| Compound | Space group | Functional | Density of electronic states g(E) within roughly 0.2 eV on either side of the Fermi level [states/eV per atom] |
|---|---|---|---|
| ZrN | P63/mmc | LDA | 0.273 |